RS-DDH gives rhombohedral BaMgSe2O8 (space group R-3, #148) a theoretical band-gap energy of 7.20 eV.
PBEsol+DMFT gives cubic ZrMnCu4 (space group F-43m, #216) a theoretical band-gap energy of 0.00 eV.
DFT (PBEsol) gives the monoclinic Ni6AuZn5 (001) surface (space group P2/m, #10) (6.2 Å film) a theoretical band-gap energy of 0.00 eV.
hybrid DFT (HSE06) predicts that the orthorhombic NiAuSn2 (010) surface (space group Pmmn, #59) (9.0 Å film) has a theoretical band-gap energy of 0.00 eV.